{"formula": "SrAgF6", "sg": "P-1", "xc": "r²SCAN and HSE06", "ν of the strongest IR band [cm^-1]": 405, "highest infrared intensity among the vibrational modes [km/mol]": 393, "infrared intensity sum [km/mol]": 1603, "ωLO,max [cm^-1]": 621}
{"formula": "LaSbS3", "sg": "P2_1/c, #14", "xc": "r²SCAN+rVV10 and r²SCAN", "ν of the strongest IR band [cm^-1]": 293, "highest infrared intensity among the vibrational modes [km/mol]": 345, "infrared intensity sum [km/mol]": 2189, "ωLO,max [cm^-1]": 369}
{"formula": "SnGe3S4", "sg": "Pm", "xc": "r²SCAN+rVV10 and r²SCAN", "ν of the strongest IR band [cm^-1]": 201, "highest infrared intensity among the vibrational modes [km/mol]": 1407, "infrared intensity sum [km/mol]": 4665, "ωLO,max [cm^-1]": 334}
{"formula": "LiSrBO3", "sg": "P21/c", "xc": "r2SCAN", "ν of the strongest IR band [cm^-1]": 1228, "highest infrared intensity among the vibrational modes [km/mol]": 1176, "infrared intensity sum [km/mol]": 3804, "ωLO,max [cm^-1]": 1366}
{"formula": "NbTaCrO6", "sg": "P4_2nm, #102", "xc": "PBEsol+U", "ν of the strongest IR band [cm^-1]": 472, "highest infrared intensity among the vibrational modes [km/mol]": 2544, "infrared intensity sum [km/mol]": 12923, "ωLO,max [cm^-1]": 775}
{"formula": "podlesnoite (BaCa2C2O6F2)", "xc": "r2SCAN", "ν of the strongest IR band [cm^-1]": 1484, "highest infrared intensity among the vibrational modes [km/mol]": 2219, "infrared intensity sum [km/mol]": 6684, "ωLO,max [cm^-1]": 1567}
{"formula": "Ca4SrSe5", "sg": "C2/m, #12", "xc": "r²SCAN+rVV10 and r²SCAN", "ν of the strongest IR band [cm^-1]": 180, "highest infrared intensity among the vibrational modes [km/mol]": 800, "infrared intensity sum [km/mol]": 2778, "ωLO,max [cm^-1]": 260}
{"formula": "GeSi2As3", "sg": "C2/m, #12", "xc": "r²SCAN+rVV10 and r²SCAN", "ν of the strongest IR band [cm^-1]": 365, "highest infrared intensity among the vibrational modes [km/mol]": 137, "infrared intensity sum [km/mol]": 493, "ωLO,max [cm^-1]": 448}
{"formula": "RhLaTeO6", "sg": "P-31c, #163", "xc": "r2SCAN", "ν of the strongest IR band [cm^-1]": 467, "highest infrared intensity among the vibrational modes [km/mol]": 2603, "infrared intensity sum [km/mol]": 6078, "ωLO,max [cm^-1]": 698}
{"formula": "TiPO4F", "sg": "C2/c, #15", "xc": "r2SCAN", "ν of the strongest IR band [cm^-1]": 995, "highest infrared intensity among the vibrational modes [km/mol]": 2560, "infrared intensity sum [km/mol]": 11110, "ωLO,max [cm^-1]": 1214}
{"formula": "IOF3", "sg": "P2_12_12_1, #19", "xc": "r²SCAN+rVV10 and r²SCAN", "ν of the strongest IR band [cm^-1]": 481, "highest infrared intensity among the vibrational modes [km/mol]": 555, "infrared intensity sum [km/mol]": 2356, "ωLO,max [cm^-1]": 848}
{"formula": "Sc2Ba2O5", "sg": "P4/mmm, #123", "xc": "r2SCAN", "ν of the strongest IR band [cm^-1]": 286, "highest infrared intensity among the vibrational modes [km/mol]": 4258, "infrared intensity sum [km/mol]": 8799, "ωLO,max [cm^-1]": 800}
{"formula": "Mn2CaAs2", "sg": "P-3m1, #164", "xc": "r²SCAN and HSE06", "ν of the strongest IR band [cm^-1]": 217, "highest infrared intensity among the vibrational modes [km/mol]": 553, "infrared intensity sum [km/mol]": 1182, "ωLO,max [cm^-1]": 265}
{"formula": "MnBaP2O7", "sg": "P-1, #2", "xc": "r²SCAN+U and HSE06", "ν of the strongest IR band [cm^-1]": 1058, "highest infrared intensity among the vibrational modes [km/mol]": 1125, "infrared intensity sum [km/mol]": 7012, "ωLO,max [cm^-1]": 1257}
{"formula": "TmAl3(BO3)4", "sg": "R32", "xc": "r2SCAN", "ν of the strongest IR band [cm^-1]": 1272, "highest infrared intensity among the vibrational modes [km/mol]": 5575, "infrared intensity sum [km/mol]": 17676, "ωLO,max [cm^-1]": 1467}
{"formula": "cubic perovskite MnKF3", "sg": "Pm-3m, #221", "xc": "r²SCAN+U and HSE06", "ν of the strongest IR band [cm^-1]": 418, "highest infrared intensity among the vibrational modes [km/mol]": 580, "infrared intensity sum [km/mol]": 1104, "ωLO,max [cm^-1]": 505}